GFN1-xTB (tight binding) run on tetragonal IrCo₄Si₁₀ [I4/mmm, #139] (remark: without LO-TO splitting) finished: highest-frequency Γ mode without LO–TO splitting = 393 cm⁻¹